Simulation summary

Crystal, System, Functional, Remark, Result
amorphous HfO₂ with 6.7 OH per 100 Å² of surface, "inhibitor layer of FC6H4NH2 (bound by FC6H4NH2 + OH* → C6H5NF* + H2O), 1.19 nm² supercell", optB88-vdW//r2SCAN+rVV10, r2SCAN+rVV10 missed its lab check on layers' densities and losses; one patch of a glass that a learned potential made, "saturation coverage, until sites run out or further molecules gain over 0.5 eV less than the first 4.2 molecules per nm²"
bare TiN(100), "inhibitor layer of CF3C2H4SH (bound by CF3C2H4SH → C3H4SF3* + ½ H2), 1.78 nm² cell", r2SCAN+rVV10, this method missed its lab check on layers' densities and losses; its electronic state is in doubt; the full layer is bonded otherwise than a lone molecule, "saturation coverage, until sites run out or further molecules gain over 0.7 eV less than the first 5.6 molecules per nm²"